Computed values

amorphous SiO<sub>2</sub> with 4.1 OH/nm², reaction O-H* + Mo(NtBu)2(NMe2)2 → O-Mo(NtBu)(NHtBu)(NMe2)2* (Mo(NtBu)2(NMe2)2 = bis(tert-butylimido)bis(dimethylamido)molybdenum), surface cell area 1.45 nm² | rev-vdW-DF2//r2SCAN+rVV10 (remark: r2SCAN+rVV10 missed its lab check on barriers; a lower path may exist; one patch of a glass that a learned potential made; the reference surface relaxed to a lower form; the slab has a lower form) | apparent activation energy relative to the separated reactants: -1.15 eV
pristine Ru(0001), reaction RuO4 → RuO3* + O* at a full inhibitor layer of N,N-dimethylaniline (bound by PhNMe2 → C8H10N* + ½ H2; 1.9 per nm²), surface cell area 1.57 nm² | rev-vdW-DF2//r2SCAN+rVV10 (remark: not checked against measurements; from a constrained structure, not a true saddle; other bonds change too; the inhibitors move aside, over an unknown barrier) | apparent activation energy relative to the separated reactants: -2.04 eV | increase in TS energy caused by the inhibitor, relative to the uninhibited surface, each at its best site: 2.49 eV
bare W(110), reaction HfCl4 → HfCl3* + Cl* at a full inhibitor layer of trimethylamine (bound by NMe3 → C3H8N* + ½ H2; 3.4 per nm²), less one molecule per cell,, 1.48 nm² cell | rev-vdW-DF2//r2SCAN+rVV10 (remark: not checked against measurements; the inhibitors move aside, over an unknown barrier) | apparent activation energy relative to the separated reactants: -1.45 eV | increase in TS energy caused by the inhibitor, relative to the uninhibited surface, each at its best site: 1.17 eV | adsorbed-product state energy with respect to the isolated reactants: -1.46 eV